DFT results

Task: estimate the HISS + transition-state theory with a kT/h prefactor result for a Ge dangling bond (backed by three O) near the interface of GeO2 on Ge(001) (3.7 Å into the amorphous GeO2 from interface 2, total charge 0, reaction: Ge• + HF → Ge-F + H) (remark: one path at one site in one model; the path isn't fully converged; not checked against measurements).
Answer: log10 of the zero-point-corrected forward rate per second (at 125 °C) -8.5, log10 of the zero-point-corrected forward rate per second (at 400 °C) 0.5, log10 of the zero-point-corrected reverse rate per second (at 125 °C) 2.1 and log10 of the zero-point-corrected reverse rate per second (at 400 °C) 6.8